First-principles data

r2SCAN gives Ge23Se in P1 (far pair) a shortest distance between the two Se atoms of 3.886 Å.